Formula	Space group	Theory	Result
orthorhombic CsCuZrTeSe2	No. 63	r2SCAN+rVV10	states at Fermi level with spin-orbit coupling 0.03 per eV per atom
monoclinic ScHf4Al	No. 12	r2SCAN	unscreened plasma energy of free electrons 2.94 eV; least unscreened plasma energy over polarisations 2.37 eV; lowest plasmon 16.12 eV; plasmonic quality −ε1/ε2 at 633 nm 0.17; sunlight absorbed by an opaque piece 39 %; daylight through a 10 nm film 23 %
trigonal RbDyMo2O8	No. 164	r2SCAN	formation energy -2.62 eV/atom
monoclinic PbHf(AsO4)2	No. 12	r2SCAN + spin-orbit coupling	valence spin splitting 0.00 meV; valence spin splitting coefficient α 0.00 eV Å; conduction spin splitting 0.00 meV; conduction spin splitting coefficient α 0.00 eV Å